Calculated properties

| formula | symmetry | system | theory | remark | E_f [eV] |
|---|---|---|---|---|---|
| La₂MgGe₂ | P4/mbm, #127 | neutral germanium-on-magnesium antisite, 30-atom cell, from the pure elements | HSE06 | doubtful: it includes the strain energy of another functional's geometry | 0.50 |
| RhSrGeSi₂ | I4mm, #107 | neutral rhodium vacancy, 25-atom cell, from the pure elements | PET-MAD-S 1.6 (machine-learned potential) | - | 3.10 |